When triclinic mercury indium oxide HgIn₁₅O₂₄ [P1̄, no. 2] is calculated with r2SCAN (remark: the magnetic order is undecided), the maximum local moment m_max is 0.22 Bohr magnetons, the spontaneous magnetization is 0.02 T and the energy of the lowest non-ferromagnetic order relative to the ferromagnetic state is -0.1 meV per magnetic atom.